Calculated properties

Calculations on orthorhombic RbLaAl₂Ge₂ (space group Pmm2, #25) (on the lattice of CsLaAl2Ge2) with DFT-r2SCAN yield a near-Fermi-level density of states (DOS, window half-width ≈ 0.2 eV) of 0.428 states/eV per atom.
Calculations on monoclinic FeCo₂ (space group C2/m, #12) (-1.5% biaxial strain in the (001) plane) with PW91 yield a near-Fermi-level density of states (DOS, window half-width ≈ 0.2 eV) of 0.886 states/eV per atom, a degree of spin polarisation around EF of -56.16 % and a maximum site-projected spin moment of 2.506 μ_B.
With DFT-PBEsol, we obtain for monoclinic Ti₂TaVC₄ (space group C2/m, #12) (-4.5% biaxial strain in the (001) plane) a near-Fermi-level density of states (DOS, window half-width ≈ 0.2 eV) of 0.348 states/eV per atom, an elastic strain energy of 94.69 meV per atom and an average of the two in-plane principal stresses (tension taken as positive) of -35.56 GPa.
Calculations on SnCuPF (space group P4/mmm) (+1.5% shear strain between [001] and [100]) with LAK yield a near-Fermi-level density of states (DOS, window half-width ≈ 0.2 eV) of 0.130 states/eV per atom.